gaseous TeH(SiH3), name: hydrido(silyl)tellurium | G0W0@ωB97X-D3(BJ)//ωB97X-D3(BJ) (remark: not checked against measurements) | BE of occupied level 2 (levels counted from the highest, degeneracies grouped) 10.6 eV | BE of occupied level 3 (levels counted from the highest, degeneracies grouped) 12.3 eV | BE of occupied level 4 (levels counted from the highest, degeneracies grouped) 13.0 eV | BE of occupied level 5 (levels counted from the highest, degeneracies grouped) 13.3 eV | BE of occupied level 6 (levels counted from the highest, degeneracies grouped) 17.7 eV | BE of occupied level 7 (levels counted from the highest, degeneracies grouped) 20.2 eV
gaseous InCl(NMe3), name: chloro(trimethylamine)indium | G0W0@ωB97X-D3(BJ)//ωB97X-D3(BJ) (remark: not checked against measurements) | BE of occupied level 2 (levels counted from the highest, degeneracies grouped) 10.0 eV | BE of occupied level 3 (levels counted from the highest, degeneracies grouped) 10.2 eV | BE of occupied level 4 (levels counted from the highest, degeneracies grouped) 10.2 eV | BE of occupied level 5 (levels counted from the highest, degeneracies grouped) 12.4 eV | BE of occupied level 6 (levels counted from the highest, degeneracies grouped) 13.6 eV | BE of occupied level 7 (levels counted from the highest, degeneracies grouped) 13.9 eV